Rb3TeO3F3 (R3), on the lattice of Cs3TeO3F3; DFT-PBEsol; Voigt–Reuss–Hill shear modulus 9.59 GPa; aggregate Young's modulus Y (VRH) 23.73 GPa; second-order elastic constant C11 33.48 GPa; second-order elastic constant C12 11.50 GPa; second-order elastic constant C13 9.79 GPa
Fr4AuBr3 (Cmmm); PET-MAD-S 1.6+D3(BJ) (machine-learned potential) (remark: doubtful: it relaxed to a cell whose proportions differ from the given one's by over 8%); Voigt–Reuss–Hill shear modulus 3.00 GPa; aggregate Young's modulus Y (VRH) 8.38 GPa; Poisson's ratio (Voigt–Reuss–Hill average) 0.395; longitudinal wave speed c_L in a polycrystal 1.733 km s⁻¹; speed of sound (shear waves, polycrystal) 0.723 km s⁻¹; elastic Debye temperature θ_D 67.00 K